CrAlMgS₄ [#74] by r2SCAN => cV(298 K) 0.652 J/g·K
Au₂Sr₅O₈ [#139] by r2SCAN => cV(298 K) 0.330 J/g·K
tetragonal Rb₂TeBr₆ by r2SCAN+rVV10 => cV(298 K) 0.283 J/g·K
InCoSr₃O₆ [#167] by r2SCAN+U => cV(298 K) 0.420 J/g·K